Crystal & Symmetry & Method & Result \\
\hline
Bi4Ge5O18Pb & #6 & r2SCANh & calculated E_g 3.14 eV \\
Zn2Be2Se3S & Pmn21 & DFT (r2SCAN) & crystal density 4.55 g/cc; cohesion energy 3.56 eV atom⁻¹ \\
IrLu15O24 & #148 & the study of doping limits (r2SCAN, against HSE06's band edges) & n-type Fermi-level limit below E_C 2.23 eV \\
AlGd3MgN2O10Si3 & #88 & DFT (r2SCAN) & crystal density 5.95 g/cc; energy relative to competing phases 54 meV atom⁻¹; cohesion energy 6.50 eV atom⁻¹ \\
orthorhombic GaLiSe2(100) slab & - & DFT (r2SCAN) & surface energy per unit area 0.44 J/m2 \\
ordered Mg0.5Zn0.5Se & #26 & DFT (r2SCAN) & total magnetic moment per atom 0.00 μB/atom \\
Na4Pb2Si3O12 & R-3c & DFT (r2SCAN) & crystal density 4.74 g/cc; energy relative to competing phases 30 meV atom⁻¹; cohesion energy 4.89 eV atom⁻¹ \\
HNa6O6P & #198 & DFT (r2SCAN) & enthalpy of formation -1.90 eV atom⁻¹ \\
SeZr & #129 & DFT (r2SCAN) & crystal density 6.75 g/cc; energy relative to competing phases 157 meV atom⁻¹; cohesion energy 5.51 eV atom⁻¹; DOS at E_F 0.65 per eV per atom \\
Ca2GaLu3O12Si2 & #142 & DFT (r2SCAN) & crystal density 6.26 g/cc; energy relative to competing phases 12 meV atom⁻¹; cohesion energy 6.49 eV atom⁻¹ \\
CsN10Sr5 & #129 & r2SCAN+rVV10 & enthalpy of formation -0.65 eV atom⁻¹ \\
C3NTaTi3 & #221 & DFT (r2SCAN) & modulus of elasticity in shear 221 GPa; Young's modulus 529 GPa \\